TiMo2C2 (C2/c)
functional: DFT-r2SCAN
resistivity × MFP, worst axis: 16.2 ×10⁻¹⁶ Ω m²

BaYZn2 (P4/mmm)
functional: DFT-r2SCAN
resistivity × MFP, worst axis: 25.6 ×10⁻¹⁶ Ω m²